- LaRu in P6_3/mmc, No. 194: MACE-MPA-0 (machine-learned potential) (remark: without LO-TO splitting) maximum zone-center phonon frequency (no LO-TO splitting) 220 1/cm
- Ba2ZrTaO6 in Fm-3m, No. 225: r2SCAN (remark: without LO-TO splitting) maximum zone-center phonon frequency (no LO-TO splitting) 757 1/cm
- Cu2GeS3 (copper germanium sulfide) in Imm2, No. 44, [010] axis strained uniaxially by -2.25%: MACE-MPA-0 (machine-learned potential) (remark: without LO-TO splitting) maximum zone-center phonon frequency (no LO-TO splitting) 363 1/cm
- Ta4W3Al in Pmmm, No. 47: MACE-MPA-0 (machine-learned potential) (remark: without LO-TO splitting) maximum zone-center phonon frequency (no LO-TO splitting) 290 1/cm
- β-lithium antimonide: HSE06 (remark: without LO-TO splitting) maximum zone-center phonon frequency (no LO-TO splitting) 341 1/cm
- Ba2GaSbO6 in Fm-3m, No. 225: LDA (remark: without LO-TO splitting) maximum zone-center phonon frequency (no LO-TO splitting) 749 1/cm
- LaBiSc2O6 in R3, No. 146: HSE06 (remark: without LO-TO splitting) maximum zone-center phonon frequency (no LO-TO splitting) 684 1/cm
- L12 TiIr3 in Pm-3m, +1% biaxial strain in the (001) plane: LDA (remark: without LO-TO splitting) maximum zone-center phonon frequency (no LO-TO splitting) 217 1/cm